[r²SCAN] C1 Hf3 N3 Zr1 [Pm-3m]: plasma frequency anisotropy ω_p,mid/ω_p,max along the principal axes = 1
[perturbation theory (r2SCAN)] Be4 O7 W1 [F-43m]: ion-clamped dielectric constant passed to AMSET = 3.9